* InGaZnO4 in a low-density amorphous state at 5.24 g/cm³, O atom (bonded to 2 In and 2 Zn; 3.93 Å from the defect) at an O vacancy holding one H (charge +1; as H on metal; the missing O was bonded to 1 In, 2 Ga and 1 Zn; nearest metals Ga at 2.0 Å, Ga at 2.0 Å, Zn at 2.1 Å, In at 2.4 Å and Zn at 3.7 Å): DFT-r2SCAN (remark: not checked against measurements; a learned potential made the glass; the structure isn't a minimum in HSE06; without the cell's charged background, about 0.2 eV higher per unit of positive charge; with the core hole its sign may differ) initial-state O 1s binding-energy shift (relative to its element's mean in the defect-free film) -0.27 eV, initial-state O 1s binding-energy shift (relative to the same atom without the defect) 0.04 eV